DFT results

La3VO7 (space group Cm, no. 8) / DFT-HSE06 / theoretical band gap: 3.89 eV
MgCdS2 (space group I-42d, no. 122), bands: hse06, direction: fastest, kelvin: 300, field: 100, length: 50, alpha: 0.28 / ensemble Monte Carlo (on r2SCAN's valleys corrected by HSE06, with an input set by hand) (remark: with an input chosen by hand) / maximum drift velocity of electrons: 1.81 10⁷ cm/s / field at which electrons reach 90% of their maximum velocity: 81 kV/cm / field at the electrons' peak velocity: 100 kV/cm / fall of the electrons' velocity between the field of its maximum and twice that field: 36 % / drift velocity of electrons at 100 kV/cm: 1.82 10⁷ cm/s / mean energy of electrons at 100 kV/cm: 0.462 eV
CdAl2SiN4 (space group Cmc21, no. 36) / r2SCAN+rVV10 / lattice thermal conductivity along a at 300 K by the Boltzmann equation in r2SCAN: 51.02 W/(m K) / lattice thermal conductivity along b at 300 K by the Boltzmann equation in r2SCAN: 49.25 W/(m K) / lattice thermal conductivity along c at 300 K by the Boltzmann equation in r2SCAN: 64.70 W/(m K) / free path beyond which half of the heat is carried at 300 K by the Boltzmann equation in r2SCAN: 599.4 nm / mean lattice thermal conductivity with one isotope of each element at 300 K by the Boltzmann equation in r2SCAN: 57.17 W/(m K) / share of the heat-carrying phonons' scattering that is by four-phonon collisions at 300 K by the Boltzmann equation in r2SCAN: 3.3 %
Sn4Ge3Si (space group P-43m, no. 215) / DFT-r2SCAN / volume: 28.4 Å³/atom
LiSi2C2 (space group R-3m) / DFT-r2SCAN / bulk modulus: 100 GPa
Ti2MoC2N (space group P-3m1, no. 164), (01-12)-oriented surface / DFT-r2SCAN / surface energy: 1.42 J/m2
Zn2Mo3O8 (space group P63mc, no. 186), temperature: 300 / r2SCAN+U / lattice thermal conductivity in its best direction at 300 K by the Boltzmann equation in r2SCAN+U: 11.34 W/(m K) / mean lattice thermal conductivity with one isotope of each element at 300 K by the Boltzmann equation in r2SCAN+U: 10.16 W/(m K) / share of the heat-carrying phonons' scattering that is by four-phonon collisions at 300 K by the Boltzmann equation in r2SCAN+U: 5.0 % / free path beyond which half of the heat is carried at 300 K by the Boltzmann equation in r2SCAN+U: 72.0 nm / lattice thermal conductivity along a at 300 K by the Boltzmann equation in r2SCAN+U: 11.34 W/(m K) / lattice thermal conductivity along b at 300 K by the Boltzmann equation in r2SCAN+U: 11.34 W/(m K)
K3NaTa4O12 (space group R3m) / DFT-r2SCAN / shear modulus: 103 GPa / Young's modulus: 261 GPa
YMgO (space group Cmce, no. 64) / r2SCAN, at 300 K with vibrations / volume at 300 K with vibrations by r2SCAN: 21.31 Å³ per atom
NaAlSn5 (space group P21, no. 4) / perturbation theory (r2SCAN) / electronic permittivity, as AMSET was given it: 17.5
TaCo4Ga3 (space group R-3m, no. 166) / DFT-r2SCAN / volume: 12.3 Å³/atom
CaGa2Si2As2 (space group P-3m1, no. 164) / a photodiode's simulation (drift-diffusion, with HSE06's gap and carriers and r2SCAN+rVV10's spectrum) / photodiode bandwidth: 19.96 GHz / bandwidth-efficiency product: 9.80 GHz / saturation current density: 2051.2 A/cm² / quantum efficiency at 850 nm: 49 %
GdAgTi2O6 (space group Pmc21, no. 26), (111)-oriented surface / DFT-r2SCAN / surface energy: 1.22 J/m2
AgUS3 (space group C2/m, no. 12) / DFT-r2SCAN / largest atomic moment: 1.27 μB / magnetisation: 0.00 T / lead of parallel spins over the best other order: -10 meV per magnetic atom
Li3TaO4 (space group C2/m) / DFT-PBEsol / shear modulus: 56 GPa / Young's modulus: 139 GPa
MgAl2SiF12 (space group R-3, no. 148) / DFT-r2SCAN / volume: 10.8 Å³/atom